optB88-vdW gives Mg4Pd5Cu in P4/mmm a DOS near EF (about ±0.2 eV) of 0.286 states/eV per atom.
HSE06 predicts that a film with its surfaces parallel to the (001) planes of InRuO4 (about 8 Å thick (on the ordered crystal's own axes), with Se for the outermost O) has a DOS near EF (about ±0.2 eV) of 0.213 states/eV per atom.
LDA predicts that the (100) surface of Zr4Ag3 in I4/mmm (8.4 Å film) has a DOS near EF (about ±0.2 eV) of 1.116 states/eV per atom.
HSE06 predicts that the (110) face of Mo6WTa2 in No. 12 (8.4 Å film) has a DOS near EF (about ±0.2 eV) of 0.589 states/eV per atom.